Calculated properties

Within PBEsol on HSE06 geometries, a nearest-neighbor Ca$_{Ga}$–Sc$_{Ga}$ pair in gallium nitride GaN (defect charge +1, total spin 1, approximate point group Cs) is found to have a net spin on all the Ca atoms of 0.06 electrons, a net spin on all the Ga atoms of 0.00 electrons, a net spin on all the N atoms of 1.94 electrons and a net spin on all the Sc atoms of 0.00 electrons.